crystal & symmetry & case & theory & remark & result \\
\hline
Ba2WMoO8 & I-4 & - & HSE06 & - & a-axis lattice constant 5.638 Å; lattice parameter c 12.77 Å \\
V8Pd & I4/mmm, no. 139 & - & r²SCAN & - & theoretical density 7.066 g cm⁻³; average nearest-neighbour interatomic distance 2.550 Å; a-axis lattice constant 8.899 Å; lattice parameter c 3.050 Å; V–neighbour distance averaged over the 8 closest atoms 2.587 Å \\
CaPdSeO6 (11-20) surface & P312, no. 149 & 5.0 Å film & HSE06 & - & VBM depth below vacuum 7.83 eV \\
orthorhombic LuFeO3 (100) surface & - & 5.5 Å film & r²SCAN & - & net magnetic moment μ 1.00 μ_B/atom \\
L12 PtCu3 & - & lead on the copper site (Pb_Cu), 1 in 24 & r²SCAN & - & substitution energy E_sub 0.59 eV \\
Fe4Rh5Zn (110) surface & P4/mmm, no. 123 & 6.3 Å film & r²SCAN & - & work function Φ 4.76 eV \\
CoNi5Si6 & Pmm2 & neutral Ni-on-Co antisite, 48-atom cell, from the pure elements & r2SCAN+rVV10 & doubtful: it includes the strain energy of another functional's geometry & defect formation energy -0.24 eV \\
merenskyite (PdTe2) & - & silicon on the palladium site (Si_Pd), 1 in 9 & HSE06 & - & electronic DOS in a window of about ±0.4 eV centered on the Fermi energy 0.340 states/eV per atom \\
InSbTe2 (10-10) surface & R-3m, no. 166 & 5.1 Å film & PBEsol & - & average nearest-neighbour interatomic distance 2.870 Å; vertical distance between the film's topmost and bottommost nuclei 3.929 Å; shortest interatomic contact 2.720 Å \\
ordered In0.4Ga0.4Al0.2Sb (100) surface & I-4m2, no. 119 & 8.9 Å film & HSE12s & - & VBM depth below vacuum 4.97 eV \\
KAgF3 & Pnma & (001) surface, 12.0 Å film & PBEsol & doubtful: the cells may differ in a second way, such as a distortion that only some of them made, so their differences needn't come from the stated change & surface formation energy 0.24 J m⁻² \\
1T-VSe2 & P-3m1, no. 164 & germanium on the selenium site (Ge_Se), 1 in 18 & rVV10 & - & a-axis lattice constant 3.414 Å; lattice parameter c 6.104 Å; ⟨d_NN⟩ (dopant site, 3-fold coordination) 2.812 Å; relative change in volume per atom -1.298 % \\